First-principles data

According to HSE, cubic Mg-Zn-Cd-Hg compound Mg4ZnCd3Hg4 (P-43m) (same cell size and shape as Mg4ZnCd3In4) has a theoretical band gap Eg of 0.0 eV.